Simulation summary

| Crystal | Space group | System | Method | Volume [Å^3/atom] |
|---|---|---|---|---|
| Sn3Si2GeN8 | Cm | at 10 GPa | r2SCAN | 11 |